* K2MnReF12 (R-3m): SevenNet-0 (machine-learned potential) elastic stiffness constant C44 5.06 GPa, highest phonon frequency at q = 0 for the cell used in the calculation 668.8 cm-1, ΔE_mix vs. R-3m KReF6 and R-3m KMnF6 -98.11 meV atom⁻¹, Hill-averaged Poisson ratio 0.387, longitudinal sound speed in the polycrystalline material 2.672 km/s, vt (polycrystal) 1.149 km/s
* Li2CdCoN2 (#8): SevenNet-l3i5 (machine-learned potential) elastic stiffness constant C44 18.12 GPa, Hill-averaged Poisson ratio 0.348, longitudinal sound speed in the polycrystalline material 4.481 km/s, vt (polycrystal) 2.165 km/s, Debye temperature (elastic) 319.7 K
* PbSnO3 (lead metastannate) (#161): r²SCAN elastic stiffness constant C44 68.88 GPa, Hill-averaged Poisson ratio 0.284, longitudinal sound speed in the polycrystalline material 5.017 km/s, vt (polycrystal) 2.756 km/s, Debye temperature (elastic) 382.4 K
* CdZn5Se4S2 (#157): SevenNet-l3i5 (machine-learned potential) elastic stiffness constant C44 18.44 GPa, highest phonon frequency at q = 0 for the cell used in the calculation 274.3 cm-1, Hill-averaged Poisson ratio 0.337, longitudinal sound speed in the polycrystalline material 4.242 km/s, vt (polycrystal) 2.101 km/s, Debye temperature (elastic) 245.3 K
* Zr2Ta2Rh (#139): MACE-MPA-0 (machine-learned potential) elastic stiffness constant C44 46.35 GPa, Hill-averaged Poisson ratio 0.365, longitudinal sound speed in the polycrystalline material 4.441 km/s, vt (polycrystal) 2.045 km/s, Debye temperature (elastic) 258.0 K
* chalcopyrite ZnGeAs2 (I-42d): DFT-LDA elastic stiffness constant C44 50.75 GPa, Hill-averaged Poisson ratio 0.264, longitudinal sound speed in the polycrystalline material 4.770 km/s, vt (polycrystal) 2.700 km/s, Debye temperature (elastic) 317.1 K [experiment: transverse speed of sound = 2.73 km/s, Debye temperature = 263 K (from elastic constants)]
* Ta3VN4 (#187): GGA-PBEsol elastic stiffness constant C44 246.9 GPa, Hill-averaged Poisson ratio 0.213, longitudinal sound speed in the polycrystalline material 7.197 km/s, vt (polycrystal) 4.347 km/s, Debye temperature (elastic) 661.4 K
* YScVAsO8 (#119): HSE elastic stiffness constant C44 52.48 GPa, ΔE_mix vs. I-4m2 Y2VAsO8 and I-4m2 Sc2VAsO8 27.21 meV atom⁻¹, Hill-averaged Poisson ratio 0.323, longitudinal sound speed in the polycrystalline material 7.166 km/s, vt (polycrystal) 3.661 km/s, Debye temperature (elastic) 526.9 K
* Mg3YCu3 (#176): PET-MAD-S 1.6 (machine-learned potential) elastic stiffness constant C44 35.99 GPa, Hill-averaged Poisson ratio 0.325, longitudinal sound speed in the polycrystalline material 4.172 km/s, vt (polycrystal) 2.124 km/s, Debye temperature (elastic) 267.4 K
* YPd4Sb2 (#136): SevenNet-0 (machine-learned potential) elastic stiffness constant C44 28.48 GPa, Hill-averaged Poisson ratio 0.402, longitudinal sound speed in the polycrystalline material 4.082 km/s, vt (polycrystal) 1.650 km/s, Debye temperature (elastic) 206.7 K
* MgHfPtPd (#216): GGA-PBEsol elastic stiffness constant C44 68.99 GPa, Hill-averaged Poisson ratio 0.372, longitudinal sound speed in the polycrystalline material 4.152 km/s, vt (polycrystal) 1.876 km/s, Debye temperature (elastic) 246.4 K
* Ag2Cu7 (#162): EAM (force field) elastic stiffness constant C44 19.15 GPa, Hill-averaged Poisson ratio 0.423, longitudinal sound speed in the polycrystalline material 3.840 km/s, vt (polycrystal) 1.405 km/s, Debye temperature (elastic) 200.2 K
* VHfNbC3 (#156): MACE-MPA-0 (machine-learned potential) elastic stiffness constant C44 203.6 GPa, Hill-averaged Poisson ratio 0.247, longitudinal sound speed in the polycrystalline material 7.609 km/s, vt (polycrystal) 4.410 km/s, Debye temperature (elastic) 655.8 K
* RuRh2Co (#166): MACE-MPA-0 (machine-learned potential) elastic stiffness constant C44 126.5 GPa, Hill-averaged Poisson ratio 0.273, longitudinal sound speed in the polycrystalline material 6.430 km/s, vt (polycrystal) 3.592 km/s, Debye temperature (elastic) 499.7 K
* Sr2Ca2Mg (#139): PET-OMAD-S (machine-learned potential) elastic stiffness constant C44 15.65 GPa, Hill-averaged Poisson ratio 0.274, longitudinal sound speed in the polycrystalline material 3.496 km/s, vt (polycrystal) 1.950 km/s, Debye temperature (elastic) 187.9 K
* CoPdNi2 (P3m1): EAM (force field) elastic stiffness constant C44 45.23 GPa, Hill-averaged Poisson ratio 0.337, longitudinal sound speed in the polycrystalline material 4.841 km/s, vt (polycrystal) 2.399 km/s, Debye temperature (elastic) 348.6 K
* La2NiN2 (#69): PET-OMat-S (machine-learned potential) elastic stiffness constant C44 34.74 GPa, Hill-averaged Poisson ratio 0.295, longitudinal sound speed in the polycrystalline material 4.998 km/s, vt (polycrystal) 2.694 km/s, Debye temperature (elastic) 347.6 K
* CaIrSn (#129): MACE-MPA-0 (machine-learned potential) elastic stiffness constant C44 19.27 GPa, Hill-averaged Poisson ratio 0.284, longitudinal sound speed in the polycrystalline material 3.176 km/s, vt (polycrystal) 1.746 km/s, Debye temperature (elastic) 201.8 K
* Ca2Pt3InAl4 (#115): PET-OMat-S (machine-learned potential) elastic stiffness constant C44 26.62 GPa, Hill-averaged Poisson ratio 0.378
* ZnIn2SnSb4 (#121): GGA-PBEsol elastic stiffness constant C44 27.91 GPa, Hill-averaged Poisson ratio 0.293, longitudinal sound speed in the polycrystalline material 3.592 km/s, vt (polycrystal) 1.944 km/s, Debye temperature (elastic) 201.6 K
* Rh3Cu (#187): PET-MAD-S 1.6 (machine-learned potential) elastic stiffness constant C44 72.09 GPa, Hill-averaged Poisson ratio 0.314, longitudinal sound speed in the polycrystalline material 5.494 km/s, vt (polycrystal) 2.861 km/s, Debye temperature (elastic) 401.5 K
* Co3Ga2Al2 (#166): SevenNet-0 (machine-learned potential) elastic stiffness constant C44 34.57 GPa, Hill-averaged Poisson ratio 0.360, longitudinal sound speed in the polycrystalline material 5.635 km/s, vt (polycrystal) 2.632 km/s, Debye temperature (elastic) 375.0 K
* Mg4La5Al (#123): PET-OMat-S (machine-learned potential) elastic stiffness constant C44 33.98 GPa, Hill-averaged Poisson ratio 0.271
* ScMnFe4 (F-43m): GGA-PBEsol elastic stiffness constant C44 96.32 GPa, maximum atom-resolved spin moment 3.228 μB, Hill-averaged Poisson ratio 0.290